Computed values

Compound	Symmetry	Case	Theory	Principal component of the electric field gradient at the fluorine nucleus [10²¹ V/m²]	ηQ(F)
CsAsF6	F-43m	element: F	r2SCAN meta-GGA	19.05	0.09
ScLuF6	Fm-3m	element: F	r2SCAN meta-GGA	5.22	0.00